Computed values

## Ag2Ge2Sb2Se5S (space group Pc)
DFT-r2SCAN results
formation energy: -0.21 eV per atom

## Cd₂As₃P (space group C2)
r2SCAN+rVV10 results
density: 5.51 g/cm³
energy above competing phases: 13 meV/atom
cohesive energy: 2.70 eV/atom

## CoTiTa2O8 (space group C2/m)
HSE06, on the structure from r2SCAN+U results
electronic permittivity: 5.18

## MoAs₂Te₂ (space group P3m1)
r2SCAN+rVV10 results
formation energy: -0.17 eV per atom

## WSbI (space group P6₃mc)
r2SCAN+rVV10 results
formation energy: 0.42 eV per atom

## NaPd₃Tl₅ (space group P6/mmm)
DFT-r2SCAN results
highest vibration at Γ, without the longitudinal shift: 197 cm⁻¹
lowest optical vibration: 28 cm⁻¹
frequency of Na in step with its own copies: 80 cm⁻¹

## ZnTeO₄ (space group Cmmm), temperature: 300
Boltzmann equation in PET-MAD, on a structure that the potential relaxed and DFT didn't results
share of the lattice thermal conductivity that is tunnelling between modes at 300 K by the Boltzmann equation in a learned potential: 1.97 %
share of the heat-carrying phonons' scattering that is by four-phonon collisions at 300 K by the Boltzmann equation in a learned potential: 17.5 %
free path beyond which half of the heat is carried at 300 K by the Boltzmann equation in a learned potential: 39.3 nm
lattice thermal conductivity along a at 300 K by the Boltzmann equation in a learned potential: 14.72 W/(m K)
lattice thermal conductivity along b at 300 K by the Boltzmann equation in a learned potential: 4.88 W/(m K)
lattice thermal conductivity along c at 300 K by the Boltzmann equation in a learned potential: 22.82 W/(m K)

## Ca₂CrRe₂O₁₂(101) (space group P2₁), nonmagnetic calculation
DFT-r2SCAN results
surface energy: 0.31 J/m²

## PdO2 (space group P-3m1), carriers: electrons
PBEsol, with HSE06's band energies results
electron mobility from full matrix elements, along the best axis: 110 cm²/(V s)
electron mobility in the basal plane, where the crystal is tetragonal, trigonal or hexagonal: 110 cm²/(V s)
electron mobility along c, where the crystal is tetragonal, trigonal or hexagonal: 84 cm²/(V s)
weighted electron mobility, the mobility times the density-of-states mass to the power 3/2: 580 cm²/(V s)
momentum relaxation time of electrons: 53 fs
size of the Seebeck coefficient with 10¹⁸ electrons per cm³, by that model: 570 μV/K

## wurtzite AlSb
DFT-r2SCAN results
density: 4.19 g/cm³
energy above competing phases: 8 meV/atom
cohesive energy: 3.33 eV/atom
measured: AlSb (F-43m): density = 4.26 g/cm³ (300 K); AlSb (zincblende, F-43m): cohesive energy = 694 kJ/mol (298 K, atomization enthalpy from thermochemical data)

## Ca₃ZnO(110) (space group Pm3̄m)
DFT-r2SCAN results
surface energy: 0.73 J/m²

## SnP₂Se₃S₃ (space group R3)
r2SCAN+rVV10 results
net magnetic moment: 0.00 μB per atom